First-principles data

PBEsol run on TiWRh3Co3 (space group P-4m2) finished: density of states within about 0.4 eV of the Fermi level = 0.855 states/eV per atom
LDA run on Co3AuN (space group Pm-3m) finished: density of states within about 0.4 eV of the Fermi level = 1.125 states/eV per atom, spin polarisation near the Fermi level = -59.35 %, largest spin moment on one atom = 1.285 μB, magnetocrystalline anisotropy (positive for an easy axis) = 0.000 meV/atom, magnetocrystalline anisotropy per volume (positive for an easy axis) = 0.000 MJ/m³, orbital moment of the most magnetic element = 0.029 μB
MS-B86bl run on merenskyite (PdTe2), Cd_Pd defect, 5.56% Cd substitution finished: density of states within about 0.4 eV of the Fermi level = 0.485 states/eV per atom
PBEsol run on bunsenite (NiO), In_Ni defect, 1 out of 16 (remark: not the ground state; doubtful: two programs disagree under PBEsol) finished: density of states within about 0.4 eV of the Fermi level = 0.760 states/eV per atom, net spin moment of the cell = 22.69 μB, largest spin moment on one atom = 1.442 μB
r2SCAN run on MgCr5S8 (space group I-4m2), neutral V_Cr defect (6-fold site), 28-atom supercell finished: density of states within about 0.4 eV of the Fermi level = 0.254 states/eV per atom, spin polarisation near the Fermi level = 98.79 %, net spin moment of the cell = 26 μB, largest spin moment on one atom = 3.104 μB
HSE06 run on ordered Hf1.5Zr6.5WP9 (space group P1), middle pair finished: density of states within about 0.4 eV of the Fermi level = 0.378 states/eV per atom
MS1 run on Y3PtAl3Ge2 (space group P-62m), neutral O_i defect, 27-atom supercell finished: density of states within about 0.4 eV of the Fermi level = 0.367 states/eV per atom
vdW-DF2 run on IrCo5Al2 (space group Amm2), neutral Co-on-Al antisite (site 1 of 2), 32-atom cell finished: density of states within about 0.4 eV of the Fermi level = 1.323 states/eV per atom, spin polarisation near the Fermi level = -50.11 %, net spin moment of the cell = 29.49 μB, largest spin moment on one atom = 1.446 μB
r2SCAN+rVV10 run on MoCrAsP3 (space group Cm) finished: density of states within about 0.4 eV of the Fermi level = 0.344 states/eV per atom, energy of mixing from MoCrAs4 and MoCrP4 in the Cm structure = 33.57 meV/atom
TM run on Sc4Ge3 (space group I-43d) (remark: doubtful: the average over energy may be far from the value at the Fermi level itself, and can even change the other way) finished: density of states within about 0.4 eV of the Fermi level = 0.510 states/eV per atom
WC run on Fe5Si3 (space group Im-3m), Mn_Fe defect (next to 8 Fe), 5% Mn substitution finished: density of states within about 0.4 eV of the Fermi level = 0.535 states/eV per atom, spin polarisation near the Fermi level = 39.88 %, net spin moment of the cell = 14.58 μB, largest spin moment on one atom = 2.538 μB
PBEsol run on fluorite-type PtAl2 (space group Fm-3m), Au substituting for Al, 1 in 16 finished: density of states within about 0.4 eV of the Fermi level = 0.393 states/eV per atom
HSE12s run on Ca2Pt2In3Sn (space group Cm), Zn_In defect (next to 5 Ca, 3 In, 3 Pt and 1 Sn), 16.7% Zn substitution finished: density of states within about 0.4 eV of the Fermi level = 0.322 states/eV per atom
vdW-DF2 run on La2Ag4ZnAl3 (space group C222), neutral Al vacancy (5-fold site), 30-atom cell finished: density of states within about 0.4 eV of the Fermi level = 0.712 states/eV per atom
r2SCAN run on AlB2-type TaB2 (space group P6/mmm), vanadium atom occupying a Ta lattice site, 1 out of 8 finished: density of states within about 0.4 eV of the Fermi level = 0.311 states/eV per atom
r2SCAN run on TaMoIr3Co3 (space group Amm2) (remark: doubtful: the cells may be in different spin or electronic states, so their differences needn't come from the stated change) finished: density of states within about 0.4 eV of the Fermi level = 0.704 states/eV per atom